Calculations on Zn3AsI3 (space group Pm) with PET-OMAD-S (machine-learned potential) yield a mean atomic volume of 30.2 Å^3/atom.